formula & symmetry & system & method & remark & result \\
\hline
interstitial B at the coincidence interface of Si-terminated CoSi2(111) with bcc Ta(110) & - & one solute atom per 1.22 nm², matched at 5:8 surface cells, rotated by 24.7°, Ta strained by 0.5% and -1.5% & DFT-r2SCAN & not checked against measurements; an idealized interface, with no sites tried inside the Ta; it's nearly two separate defects in one place; on the faces it's nearly two separate defects; the conductor would break within itself first & free-surface segregation energy from its most stable form, which pushes one Co off its site into an interstice, in bulk CoSi2 (negative if bound) (solute on the Ta fracture surface) -1.10 eV \\
amorphous Ga2O3 & - & O atom (bonded to 3 Ga; 1.84 Å from the defect) at an O vacancy holding two H (charge +2; as one H on metal and a hydroxyl; the missing O was bonded to 3 Ga; nearest metals Ga at 1.9 Å, Ga at 2.3 Å, Ga at 2.5 Å, Ga at 2.7 Å and Ga at 2.9 Å) & HSE06 on r2SCAN geometries & such values missed their lab check; a learned potential made the glass & quadrupole coupling C_Q of ¹⁷O 4.44 MHz \\
(101) surface of α-cristobalite SiO$_2$ bearing 2.4 trimethylsiloxy and 2.4 OH groups per square nanometer & - & intact adsorbed AlHMe2, coverage 0.61 per nm² & r2SCAN on r2SCAN+rVV10 geometries & one of several forms of this termination & shift of the vacuum level by the adsorbate (relative to the adsorbate-free surface) 0.27 eV \\
ZrCl4 adsorbed on hydroxylated α-Al2O3(0001), with 5.1 terminal OH and 5.1 bridging OH per nm² & - & coverage 0.73 per nm², intact & ωB97M-V//r2SCAN+rVV10 & not checked against measurements; a bond of the surface opens & adsorption energy (negative if bound) -2.16 eV \\
a-In–Ga–Zn–O with cation ratio In:Ga:Zn = 2:1:1 & - & Ga atom (neighbours O at 1.84, 1.92, 1.92 and 2.13 Å; H at 1.70 Å; nearest metal Zn at 3.08 Å; 1.69 Å from the defect) at an O vacancy holding one H (charge 0; as H on metal; the missing O was bonded to 1 In, 1 Ga and 1 Zn; nearest metals Ga at 1.7 Å, Zn at 1.9 Å, In at 2.5 Å, In at 3.7 Å and In at 3.9 Å) & HSE06 on r2SCAN geometries & a learned potential made the glass; it may ionize in a larger cell; this form is never the stable one in HSE06 & net s spin on the atom (in its PAW sphere) 0.015 electrons; net p spin on the atom (in its PAW sphere) 0.020 electrons; net d spin on the atom (in its PAW sphere) 0.004 electrons \\
N$_2$H$_4$* → 2 NH$_2$* on Cp-precovered Rh(111) (1.9 Cp/nm²) & - & 1.57 nm² cell & optB88-vdW//rev-vdW-DF2 & the same calculation in rev-vdW-DF2 missed its lab check on clean surfaces' barriers; the clean surface's cell may differ in width & energy of the transition state less that on the clean surface, both relative to the gas 0.36 eV \\
short-circuited TiC(111)/ZrO$_2$(001)/TiC(111) capacitor with a polar Pca2_1 film and C-terminated electrodes & - & 8 cation planes thick, rock-salt TiC strained to fit the film, single domain, polarization counted from cubic fluorite, polarity named as it started, at the interface that the polarization points toward & r2SCAN+rVV10 & not checked against measurements; the film didn't stay uniform, so its phase and any polarization are only the starting ones; an electrode reconstructed; an interface reacted; the film reconstructed here & areal density of contacts from the film's Zr to the electrode's Ti 18.8 per nm²; shortest length of contacts from the film's Zr to the electrode's Ti 3.04 Å; mean length of contacts from the film's Zr to the electrode's Ti 3.42 Å \\
amorphous In-Ga-Zn oxide (In:Ga:Zn = 1:4:1) & - & In atom (bonded to 5 O; 3.69 Å from the defect) at an O vacancy holding two H (charge 0; as two H on metals; the missing O was bonded to 3 Ga; nearest metals Ga at 2.1 Å, Ga at 2.3 Å, Ga at 2.9 Å, Zn at 3.0 Å and Ga at 3.2 Å) & HSE06 on r2SCAN geometries & such values missed their lab check, which had only other elements; a learned potential made the glass; includes a lasting rearrangement of the glass & quadrupole coupling C_Q of ¹¹⁵In -211 MHz \\
amorphous Al2O3 between W(110) electrodes with 6.2 more O per nm² & - & O atom (bonded to 3 Al at 1.75 to 1.80 Å; 2.4 Å from the defect's centre; 3.4 Å into the amorphous Al2O3 from the electrode's outer plane) at F on O's site (1.8 Å into the amorphous Al2O3 from the electrode's outer plane) in a stack & DFT-r2SCAN & one small model of the interface; the stack has a lower, rebuilt form; includes a wider rearrangement of the stack; atoms move off their sites & Bader charge of O (ground state) -1.72 e; gain of electrons on the atom with a core hole (in the bands within about 1 eV of the Fermi level) 0.00 \\
diamond (carbon) & - & defect pair of a B substitutional and a H interstitial defect, net spin 0 μB at charge 0 and 1 μB at charge -1 & DD-r2SCAN & the pair isn't bound at some charges; such values missed their lab check & vertical photoionization energy (electron release from charge -1) 2.94 eV; vertical emission energy if radiative (hole capture at charge -1) 2.64 eV \\
cubic rocksalt (B1) AlN with gallium and lanthanum substituting 8.33% and 8.33% of the cations, respectively & - & stress-free, one quasi-random Al40Ga4La4N48 cell & r2SCAN+rVV10 & - & effective coordination number of Al 5.4; mean bond length of Al 2.036 Å; effective coordination number of La 5.9; mean bond length of La 2.360 Å; effective coordination number of Ga 5.2; mean bond length of Ga 2.070 Å \\
shorted MIM structure of (001)-oriented P4mm BaTiO$_3$ with (110)-oriented, oxygen-terminated RuO$_2$ plates & - & 11 cation planes thick, ending in TiO2, rutile RuO2 strained to fit the film, abrupt single-domain model, polarity named as it started, planes counted from the interface that the polarization points away from & r2SCAN+rVV10 & not checked against measurements; the film didn't stay uniform, so its phase and any polarization are only the starting ones & mean cation Bader charge in cation plane 1 2.24 e; mean cation Bader charge in cation plane 2 1.56 e; mean cation Bader charge in cation plane 3 2.27 e; mean cation Bader charge in cation plane 4 1.56 e; mean cation Bader charge in cation plane 5 2.28 e; mean cation Bader charge in cation plane 6 1.56 e \\
Te-doped InAlP$_2$ (P4̅m2), 1.56% Te_P, 3.4×10²⁰ cm⁻³ & - & ordered alloy, periodic array of neutral dopants, at the undoped r2SCAN lattice, no spin-orbit coupling & DFT-r2SCAN & not checked against measurements & Fermi level above the conduction band edge (undoped host with as many electrons in rigid bands) 0.182 eV; density of states at the Fermi level (undoped host with as many electrons in rigid bands) 3.5e+21 per eV per cm³ \\
reaction MoCp2Cl2(g) + 5/4 HCOOH(g) → Mo(s) + 7/4 CpH(g) + 5/2 CO(g) + 2 HCl(g) & - & - & ωB97M(2) with measured sublimation enthalpies & the same calculation in ωB97M-V missed its lab check & reaction enthalpy at 298 K 2.93 eV \\
gaseous InCl2(PH3) & - & name: dichloro(phosphine)indium & G0W0@ωB97X-D3(BJ)//ωB97X-D3(BJ) & not checked against measurements & binding energy of occupied level 13 (counted from the highest, with levels of like energy grouped) 22.4 eV; binding energy of occupied level 14 (counted from the highest, with levels of like energy grouped) 23.3 eV; binding energy of occupied level 15 (counted from the highest, with levels of like energy grouped) 23.8 eV; binding energy of occupied level 16 (counted from the highest, with levels of like energy grouped) 24.9 eV; binding energy of occupied level 17 (counted from the highest, with levels of like energy grouped) 24.9 eV; binding energy of occupied level 18 (counted from the highest, with levels of like energy grouped) 25.1 eV \\
diamond-cubic germanium & - & defect pair of a S substitutional and an O interstitial defect, at the measured lattice, charge +1, spin 1/2, about C1 symmetry, nucleus: Ge with 4 Ge at 2.44 to 2.45 Å, 3.92 Å from the atom with the most spin & r2SCAN on HSE06 geometries & - & net spin on the atom (in its Voronoi cell) 0.033 electrons \\
aminated monoclinic HfO2(001), with 3.8 bridging NH2 and 3.8 bridging OH per nm², then modified (NH2 replaced by Br: 2.8 per nm²) & - & recoil ejection of Br from the surface, kick along the outward normal to the Br atom, which has 2 Br-Hf bonds to the surface and lies 0.15 Å below the highest atom, 1.06 nm² cell at 0 K, one trajectory after a recoil of 5.984 eV & r2SCAN molecular dynamics & - & rise of the Br (at 14.8 fs) 0.55 Å; rise of the Br (at 28.3 fs) 1.02 Å; rise of the Br (at 43.3 fs) 1.51 Å; rise of the Br (at 61.3 fs) 2.04 Å; rise of the Br (at 79.3 fs) 2.53 Å; rise of the Br (at 98.8 fs) 3.03 Å \\
clean (10$\bar{1}$0) surface of AlN & - & O atom (in C5H2F5O2; bonded to H and C, and to Al of the surface; donating an H bond to O) of reacted hexafluoroacetylacetone (enol) (split into C5H2F5O2 (on Al and N) and F (on Al)), coverage 1.08 per nm² & r2SCAN ΔSCF on r2SCAN+rVV10 geometries & its lab check passed, but had no case like this; other products may be lower & core-level O 1s binding energy (from the vacuum level of the adsorbate-free surface, calibrated to one measured line) 539.41 eV \\
H/Si(100)-(2×1) with one H at each end of every dimer & - & reaction Si-H* + Si3H8 → Si-SiH2(SiH3)* + SiH4 (ligand exchange on a hydrogen-ended surface), 1.18 nm² cell & HSE06-D3(BJ)//r2SCAN+rVV10 & its k-points omit Γ, so the gap may be too wide & calculated gap of the thin slab with its surface states (before the step) 2.12 eV; highest occupied level of the slab (before the step, relative to vacuum) -5.50 eV; lowest unoccupied level of the slab (before the step, relative to vacuum) -3.38 eV; calculated gap of the thin slab with its surface states (at the transition state) 2.10 eV; calculated gap of the thin slab with its surface states (after the step, with any gaseous product gone) 2.12 eV; highest occupied level of the slab (after the step, with any gaseous product gone, relative to vacuum) -5.49 eV \\
titanium disilicide & Cmcm, orthorhombic & Sb$_{i}$ migration, axes a < c < b & DFT-r2SCAN & - & Bader charge of Sb (at the transition state) -0.53 e; magnetic moment of Sb (at the transition state) 0 μB; relaxation volume (at the transition state) 35.9 Å³; shortest Sb-Si distance (at the transition state) 2.53 Å; shortest Sb-Ti distance (at the transition state) 2.59 Å \\
Ru & P63/mmc & randomly placed Rh atoms on Ru sites, 6.2 per 100 lattice sites, atoms at rest, averaged over directions & PBEsol + Kubo-Greenwood & - & residual resistivity 2.6 μΩ cm; residual resistivity per defect concentration 0.42 μΩ cm per % of sites \\
reaction Zr(CH3O)* + H* → Zr* + CH3OH* on Si-terminated ZrSi2(021) (axes c < a < b) & - & - & rev-vdW-DF2 & this method puts whole depositions too far uphill & reaction energy (each species adsorbed separately) 1.92 eV \\
a-InZnO (In:Zn = 1:3) & - & Zn atom (bonded to 3 O; to 4 O without the defect; 1.89 Å from the defect) at an O vacancy holding one H (charge -1; as H on metal; the missing O was bonded to 1 In and 3 Zn; nearest metals In at 1.5 Å, Zn at 1.8 Å, Zn at 1.9 Å, Zn at 2.2 Å and In at 3.3 Å) & LAK on r2SCAN geometries & such values missed their lab check; a learned potential made the glass; it may ionize in a larger cell; metals trap two of the electrons, and in HSE06 such forms are almost never as stable as charge +1 & quadrupole coupling C_Q of ⁶⁷Zn 17.9 MHz \\
gaseous Sc(iPr)Cl2⁺ & - & doublet, rearranged, cation of: dichloro(isopropyl)scandium & ωB97X-D3(BJ) & - & Hirshfeld charge on the Sc atom 0.70 e; Hirshfeld charge on each Cl atom -0.15 e; Hirshfeld spin population on the Sc atom 0.14; lowest Hirshfeld spin population on one Cl atom 0.01; highest Hirshfeld spin population on one Cl atom 0.02 \\
InGaZnO$_4$ (amorphous, quench rate = 3 K/ps) & - & In atom (neighbours O at 2.03, 2.10, 2.12 and 2.12 Å; nearest metal Zn at 3.00 Å; 2.5 Å from the defect) at an O vacancy with one H 4.1 Å away (charge 0; as H on metal; the missing O was bonded to 1 In, 1 Ga and 1 Zn; the metals nearest to the vacant site are In at 2.2 Å, Zn at 2.3 Å, In at 2.5 Å, Zn at 2.5 Å and Zn at 3.2 Å) & LAK on r2SCAN geometries & not checked against measurements; a learned potential made the glass; the structure isn't a minimum in HSE06; it may ionize in a larger cell; the isotropic part lacks core polarization; this form is never the stable one in HSE06 & isotropic ¹¹⁵In hyperfine coupling 594 MHz; principal ¹¹⁵In hyperfine value (smallest in size) 583 MHz; principal ¹¹⁵In hyperfine value (middle in size) 587 MHz; principal ¹¹⁵In hyperfine value (largest in size) 612 MHz \\
shorted Hf$_{0.5}$Zr$_{0.5}$O$_2$ FeCAP (Pca21 phase, (001) orientation) with RuAl(110) on both sides & - & 8 cation planes thick, ordered alloy, CsCl-type RuAl strained to fit the film, abrupt single-domain model, polarization counted from cubic fluorite, with 1/2 O removed for each outermost cation at its top interface, polarized away from the top interface & RPBE on r2SCAN+rVV10 geometries & the same calculation in HSE06 missed its lab check & electron barrier (interface that the polarization points away from) 1.24 eV; electron barrier (interface that the polarization points toward) 1.61 eV; hole barrier (interface that the polarization points away from) 2.93 eV; hole barrier (interface that the polarization points toward) 2.56 eV \\
the gas-phase ligand exchange TiH3I + BH3 → TiH4 + BH2I & - & - & CCSD(T)//ωB97X-D3(BJ) & not checked against measurements & reaction enthalpy at 298 K 133.5 kJ/mol \\
Ge-O bond breaking by HF$_2$⁻(aq) in GeO$_2$ modeled as a Ge(OH)$_3$-OGe(OH)$_3$ cluster & - & 6 further explicit waters, etchant at 1 mol/L, associative path & PBE0-D3(BJ)/SMD//B3LYP-D4 & this method missed its lab check; in ωB97M-V/SMD it lies below a neighboring minimum, so is no barrier from that side; the vibrations don't confirm a saddle & Gibbs energy of the third transition state relative to the separated reactants (Ge-O breaks, 25 °C) 11.4 kJ/mol \\
gaseous GePhCl3 & - & name: trichloro(phenyl)germane & binary-encounter-Bethe (BEB) theory on G0W0 levels//ωB97X-D3(BJ) & not checked against measurements & total electron-impact ionization cross section at 70 eV 26.5 Å²; total electron-impact ionization cross section at 100 eV 25.5 Å²; total electron-impact ionization cross section at 200 eV 19.7 Å²; total electron-impact ionization cross section at 500 eV 11.3 Å²; total electron-impact ionization cross section at 1000 eV 6.82 Å² \\
exchange reaction AlF$_3$(g) + SnCl$_4$(g) → AlClF$_2$(g) + SnCl$_3$F(g) & - & - & collision-limit rate theory on ωB97M-V//ωB97X-D3(BJ) & not checked against measurements; no saddle was found, and the real rate may be far lower & log10 of an upper bound on the rate constant in cm³ molecule⁻¹ s⁻¹ (100 °C, high-pressure limit) -15.8; log10 of an upper bound on the rate constant in cm³ molecule⁻¹ s⁻¹ (200 °C, high-pressure limit) -14.1; log10 of an upper bound on the rate constant in cm³ molecule⁻¹ s⁻¹ (300 °C, high-pressure limit) -13.0; log10 of an upper bound on the rate constant in cm³ molecule⁻¹ s⁻¹ (400 °C, high-pressure limit) -12.3 \\
the gas-phase ion-pair formation e⁻ + Ir(iPr-amd)(C2H4) → Ir(C2H4)⁻ + iPr-amd⁺ (rearranged) + e⁻ & - & iPr-amd: N,N'-diisopropylacetamidinato & PBE0-D3(BJ)//ωB97X-D3(BJ) & not checked against measurements; a ground state's spin is unsure & thermochemical threshold energy at 0 K 8.67 eV \\
the aqueous cleavage of the Si-Ge bond of Si(GeH3)3-GeH3 (a cluster model of SiGe) by HF with H3O⁺ & - & 3 further explicit waters, etchant at 1 mol/L, its parts already together, direct path with no adduct & LC-ωPBE-D3(BJ)/SMD//B3LYP-D4 & this method missed its lab check; ωB97M-V's barriers for Ge and SiGe are far above those from measured etch rates & Gibbs energy barrier at 25 °C (largest rise from the reactants or any minimum reached first) 163.5 kJ/mol; log10 of the Eyring rate per bond in s⁻¹ (25 °C, 1 mol/L of preassociated etchant) -15.9 \\